Simulation summary

Calculations on Au3 Bi2 K3 [R-3m] with r2SCAN+rVV10 yield a theoretical volume deformation potential aV of the bandgap of 4.24 eV, a hydrostatic pressure coefficient of Eg of -173.8 meV per GPa and a theoretical hydrostatic deformation potential of the lowest direct gap (dE_g^dir/dlnV) of 4.30 eV.

With r2SCAN+rVV10, we obtain for CdI2-type MgI2 [P-3m1] a theoretical volume deformation potential aV of the bandgap of 2.18 eV, a hydrostatic pressure coefficient of Eg of -132.6 meV per GPa and a theoretical hydrostatic deformation potential of the lowest direct gap (dE_g^dir/dlnV) of -0.18 eV.